r²SCAN+rVV10 predicts that a neutral tellurium vacancy defect in monoclinic Ge₃K₂Sr₁₄Te₉ in #3 (Te-rich) has a formation enthalpy of 4.5 eV.
r²SCAN predicts that a neutral strontium vacancy defect in cubic Al₃O₆Sr₂ in #217 (Sr-rich) has a formation enthalpy of 2.7 eV.
r²SCAN predicts that a neutral zirconium vacancy defect in tetragonal HfO₈Zr₃ in #121 (Zr-rich) has a formation enthalpy of 14.6 eV.
r²SCAN+rVV10 predicts that a neutral silver vacancy defect in rhombohedral AgAsK₄Se in #160 (Ag-rich) has a formation enthalpy of 0.8 eV.
r²SCAN gives a neutral Pd vacancy in PdSn2 in Fm-3m (Pd-rich) a formation enthalpy of 1.6 eV.
r²SCAN predicts that a neutral Pt vacancy in YPt3Be2 in P6/mmm (Pt-rich) has a formation enthalpy of 3.1 eV.
r²SCAN predicts that a neutral iron vacancy defect in cubic Fe₃Pt in #223 (Fe-rich) has a formation enthalpy of 1.7 eV.
r²SCAN predicts that a neutral gallium vacancy defect in monoclinic Al₂GaKTe₄ in #15 (Ga-rich) has a formation enthalpy of 0.4 eV.
r²SCAN+rVV10 predicts that a neutral Te vacancy in LiIn4Al3As6Te2 in P-4m2 (Te-rich) has a formation enthalpy of 1.6 eV.
r²SCAN gives a neutral titanium vacancy defect in monoclinic Mo₃O₁₂TiZn₄ in #8 (Ti-rich) a formation enthalpy of 12.8 eV.
r²SCAN predicts that a neutral magnesium vacancy defect in tetragonal CoMgPt₂ in #123 (Mg-rich) has a formation enthalpy of 2.9 eV.
r²SCAN predicts that a neutral S vacancy in Ac3AsS3 in R3c (S-rich) has a formation enthalpy of 4.8 eV.